## Zn4HgS3Se2 (Imm2), +1.2% biaxial strain in the (100) plane
hybrid DFT (HSE06) results
a: 3.937 Å
length of lattice vector b: 4.021 Å
lattice parameter c: 28.65 Å
mass per unit volume: 5.245 g/cm^3
avg. NN distance rNN: 2.423 Å
smallest first-neighbour distance of zinc: 2.371 Å

## RuNiF6 (P312), -3% uniaxial strain along [1-100]
hybrid DFT (HSE06) results
maximum spin magnetic moment on a single atom: 1.802 μB

## ZrO2 (P42/nmc), +2.25% shear strain between [100] and [001]
hybrid DFT (HSE06) results
avg. NN distance rNN: 2.070 Å
smallest first-neighbour distance of zirconium: 2.069 Å
maximum distance from Zr to its first-shell neighbors: 2.075 Å

## Ni2MnMo (I4/mmm)
DFT (PBEsol) results
polycrystalline longitudinal elastic wave velocity vl: 6.302 km/s
polycrystalline shear wave velocity: 3.337 km/s
Debye temperature derived from elastic moduli: 489.6 K

## BeCu2PbTe4 (P1)
DFT (PBEsol) results
atomic volume: 27.1 Å3/atom

## LaCu2O4 (I41/a)
MACE-MPA-0 (machine-learned potential) results
formation enthalpy: -1.80 eV/atom

## C16H11ClO (P1), +2.25% uniaxial strain along [010]
rVV10 results
orientationally averaged effective hole mass (harmonic average): 2.877 m₀
energy difference ΔE with respect to the unstrained lattice: 0.106 meV atom⁻¹
applied uniaxial stress (σ > 0 for tension): 0.179 GPa

## Ni2Co4Fe2Mn (P3m1)
PET-OMat-S (machine-learned potential) results
remark: without LO-TO splitting
top zone-centre optical mode: 277 1/cm

## ZrHf2Pb2O8 (C2/m)
DFT (PBEsol) results
orientationally averaged effective hole mass (harmonic average): 0.753 m₀

## Sn2CoLi4S7 (C2)
optB86b-vdW results
remark: doubtful: the result may owe much to the strain of another method's geometry
orientationally averaged effective hole mass (harmonic average): 4.256 m₀

## TiCu3Al8 (C222), at 6 GPa
DFT (PBEsol) results
near-Fermi-level density of states (DOS, window half-width ≈ 0.4 eV): 0.397 states/eV per atom

## Al6Ga2Mn (P-62m)
mBEEF results
formation enthalpy: -0.06 eV/atom

## C16H14IN3S2 (P1), at 6 GPa
r2SCAN+D3(BJ) results
conduction-band effective mass: 2.10 m₀

## Au3Pt4Mn2Fe3 (P2/m)
DFT (r2SCAN) results
remark: doubtful: it includes the strain energy of another functional's geometry
formation enthalpy: -0.19 eV/atom

## YBi2S4I (C2/m)
BLYP results
conduction-band effective mass: 0.19 m₀

## ZrTeSe (P-3m1)
r2SCAN+D3(BJ) results
formation enthalpy: -1.31 eV/atom

## TiCu2MgTe4 (I-42m)
DFT (r2SCAN) results
Voigt–Reuss–Hill shear modulus: 13.99 GPa
E_VRH: 38.43 GPa
stiffness matrix element C11: 64.04 GPa
stiffness matrix element C12: 44.59 GPa
stiffness matrix element C13: 43.56 GPa

## Ag2RhSrF8 (I-4m2), at 4 GPa
PET-OMat-S (machine-learned potential) results
atomic volume: 13.5 Å3/atom

## Ta8N (P4_2/mnm)
PBEsol+SOC results
near-Fermi-level density of states (DOS, window half-width ≈ 0.4 eV): 0.821 states/eV per atom

## Cu5Pt2Al (C2/m)
DFT (PBEsol) results
⟨d⟩ from the Pt site to its 12 NNs: 2.617 Å

## Mo3MnAl2C2 (P3m1)
DFT (r2SCAN) results
atomic volume: 12.8 Å3/atom

## Zn3Cd2SeSTe3 (Cm), Cm order with 67% unlike pairs
DFT (r2SCAN) results
atomic volume: 28.0 Å3/atom

## AlGaInSe3 (Cm)
rev-vdW-DF2 results
conduction-band effective mass: 0.27 m₀

## Sc2C3N6 (R-3c), at 10 GPa
M06-HF results
computed minimum direct energy gap: 10.46 eV

## MnAl5 (P-62m)
PBEsol+DMFT results
largest paramagnetic-state d-shell local moment at long times: 0.328 μB
largest instantaneous d-shell magnetic moment: 2.016 μB
quasiparticle mass renormalization: 1.358

## PtNiW2 (Pmmm)
MACE-MPA-0 (machine-learned potential) results
formation enthalpy: -0.07 eV/atom

## lithium gallium diselenide (Ibam)
DFT-LDA results
conduction-band effective mass: 0.39 m₀

## AlCuZr2 (P4/mmm)
hybrid DFT (HSE06) results
atomic volume: 18.1 Å3/atom

## NaCdI3 (R-3), -1% biaxial strain in the (0001) plane
DFT (PBEsol) results
atomic volume: 35.3 Å3/atom

## PtSn2VS8 (P2/m)
hybrid DFT (HSE06) results
remark: doubtful: the run may have ended in a false, metastable or unconverged electronic or spin state
magnetic moment: 0.08 Bohr magnetons per atom

## BaBPO5 (P3221)
LC-ωPBE results
computed minimum direct energy gap: 13.24 eV
median optical transition energy: 21.16 eV

## NiCoHfSi3 (R3m)
PET-OMat-S (machine-learned potential) results
compression modulus: 149 GPa